Calculated properties

crystal & space group & system & functional & remark & result \\
\hline
CuTa2O6 & P-1 & (001) surface, 17.8 Å film & DFT-HSE06 & not the ground state & surface energy 1.30 J/m2 \\
KLaGeS4 & P21 & neutral Ge-on-S antisite (site 3 of 4), 28-atom cell, from the pure elements & PET-OMat-S (machine-learned potential) & - & formation energy 3.53 eV \\
θ-Al2Cu & I4/mcm & - & DFT-r2SCAN & - & reflectance at 589 nm 68.00 %; refractive index at 589 nm 3.372; extinction coefficient at 589 nm 4.799; refractive index at 193 nm 0.570; extinction coefficient at 193 nm 2.208 \\
NiSbO2 & No. 20 & (010)-oriented surface, 8.4 Å film & DFT-HSE06 & doubtful: it includes the strain energy of another functional's geometry & surface energy 1.40 J/m2 \\